Calculated properties

compound  space group  expt.  method  result
Tc4Fe2AlGe  R-3m  -  GGA-PBE  theoretical density 9.22 g/cm³; energy above the convex hull of competing phases 76 meV per atom; cohesive energy 5.70 eV per atom; DOS(E_F) 0.78 per eV per atom
Ba₅CaC₁₂O₁₂N₁₂  R32, #155  -  r²SCAN+rVV10  theoretical density 3.76 g/cm³; energy above the convex hull of competing phases 3 meV per atom; cohesive energy 6.12 eV per atom
tetragonal potassium azide  I4/mcm, #140  density 2.04 g/cm³ (body-centred tetragonal)  r²SCAN  theoretical density 2.06 g/cm³; energy above the convex hull of competing phases -36 meV per atom; cohesive energy 4.00 eV per atom
MoPt2-type WPt₂  -  -  r²SCAN  theoretical density 20.95 g/cm³; energy above the convex hull of competing phases -75 meV per atom; cohesive energy 6.79 eV per atom; DOS(E_F) 0.55 per eV per atom